First-principles data

Crystal  Space group  Theory  Remark  Highest optical phonon frequency at Γ [cm^-1]
cubic MgTiIrGa  #216  PBEsol  without LO-TO splitting  341